r2SCAN gives WMoPt2 [Pmm2] a density of 18.31 g/cm³, a mean distance to the nearest neighbour of 2.733 Å, a lattice constant a of 2.733 Å, a lattice constant b of 4.481 Å, a lattice constant c of 4.960 Å and a mean distance from the Pt site to its 11 nearest neighbours of 2.776 Å.
r2SCAN gives RuIr₂Zn₆Pd₃ [Cmmm, #65] a density of 12.12 g/cm³, a mean distance to the nearest neighbour of 2.595 Å, a lattice constant a of 4.262 Å, a lattice constant b of 12.79 Å, a lattice constant c of 6.019 Å and a mean distance from Ir to its 8 nearest neighbours of 2.590 Å.